DFT results

platinum disulfide [#164] by GFN1-xTB (tight binding) → lowest zone-centre optic mode frequency (negative when imaginary) -239.2 1/cm
D019 trititanium aluminide, shear strain of +2.4% between the [0001] and [1-100] directions by r²SCAN → lowest zone-centre optic mode frequency (negative when imaginary) 155.1 1/cm
MgLi2 [Fd-3m] by r²SCAN → lowest zone-centre optic mode frequency (negative when imaginary) 73.94 1/cm
gallium oxide [#152] by PBEsol → lowest zone-centre optic mode frequency (negative when imaginary) 76.86 1/cm, ε<sub>∞</sub> (isotropic average) 3.582, orientationally averaged refractive index in the long-wavelength limit 1.893; vs measured: Ga2O3 (β, C2/m): electronic permittivity 3.6, refractive index 1.95 (at 589 nm)
Y<sub>2</sub>Cr<sub>2</sub>O<sub>3</sub>S<sub>3</sub> [#115] by MACE-MPA-0 (machine-learned potential) → lowest zone-centre optic mode frequency (negative when imaginary) -153.9 1/cm
tungsten diselenide, sheet, biaxial in-plane strain ε = +2% by PBEsol → lowest zone-centre optic mode frequency (negative when imaginary) 171.6 1/cm
Th<sub>2</sub>N<sub>2</sub>Se [#139] by PBEsol → lowest zone-centre optic mode frequency (negative when imaginary) 60.68 1/cm, ε<sub>∞</sub> (isotropic average) 9.081, orientationally averaged refractive index in the long-wavelength limit 3.013
In2TeSe [R3m] by revPBE+D3(BJ) → lowest zone-centre optic mode frequency (negative when imaginary) 35.96 1/cm
WTa<sub>2</sub>Ge<sub>2</sub>Si<sub>4</sub> [#5] by MACE-MPA-0 (machine-learned potential) → lowest zone-centre optic mode frequency (negative when imaginary) 115.7 1/cm
Cu2GaAlO4 [P2/m] by PBE → lowest zone-centre optic mode frequency (negative when imaginary) 89.46 1/cm, ε<sub>∞</sub> (isotropic average) 5.632
GaAl2N3 [Immm] by LDA → lowest zone-centre optic mode frequency (negative when imaginary) 195.1 1/cm
YSi<sub>2</sub>TaO<sub>8</sub> [#119] by PBEsol → lowest zone-centre optic mode frequency (negative when imaginary) 114.8 1/cm
SnCaHf<sub>2</sub>O<sub>6</sub> [#38] by LDA → lowest zone-centre optic mode frequency (negative when imaginary) -89.91 1/cm
AlVC2 [P3m1] by PET-OMat-S (machine-learned potential) → lowest zone-centre optic mode frequency (negative when imaginary) 93.83 1/cm
ordered In<sub>0.5</sub>Ga<sub>0.5</sub>Se, sheet, biaxial in-plane strain ε = -0.75% by PBEsol → lowest zone-centre optic mode frequency (negative when imaginary) 44.31 1/cm
manganese tetraphosphide [#139], initialized in the I4/mmm phase by PET-OMat-S (machine-learned potential) (remark: not the ground state) → lowest zone-centre optic mode frequency (negative when imaginary) -216.8 1/cm
MgZn2Se3 [P3m1] by PBE → lowest zone-centre optic mode frequency (negative when imaginary) 40.90 1/cm
Ti<sub>2</sub>NbCN<sub>2</sub> [#44] by PET-MAD-S 1.6 (machine-learned potential) → lowest zone-centre optic mode frequency (negative when imaginary) 165.0 1/cm
LaAgO<sub>2</sub> [#166] by PBEsol → lowest zone-centre optic mode frequency (negative when imaginary) 87.03 1/cm
anti-Ruddlesden-Popper Ca4Sb2O [I4/mmm], -2% biaxial strain in the (001) plane by r²SCAN → lowest zone-centre optic mode frequency (negative when imaginary) 36.83 1/cm
HfCo<sub>2</sub>GeSi<sub>4</sub> [#6] by SevenNet-0 (machine-learned potential) → lowest zone-centre optic mode frequency (negative when imaginary) 72.81 1/cm
ordered Ti<sub>0.25</sub>Hf<sub>0.5</sub>Zr<sub>0.25</sub>Si [#47] by PET-OMat-S (machine-learned potential) → lowest zone-centre optic mode frequency (negative when imaginary) -81.62 1/cm
As<sub>3</sub>Fe<sub>2</sub>AlO<sub>9</sub> [#65] by PET-OMat-S (machine-learned potential) (remark: doubtful: it relaxed to a cell whose proportions differ from the given one's by over 8%) → lowest zone-centre optic mode frequency (negative when imaginary) -301.9 1/cm
Li<sub>3</sub>Au [#225] by MS2 → lowest zone-centre optic mode frequency (negative when imaginary) 180.6 1/cm